Simulation summary

compound	space group	theory	D(E) averaged from about 0.2 eV below to about 0.2 eV above E_F [states/eV per atom]
C4Nb3ScY	Cm	rev-vdW-DF2	0.354